Task: estimate the r2SCAN meta-GGA result for MgCuAl (Imma).
Answer: bulk modulus B0 92 GPa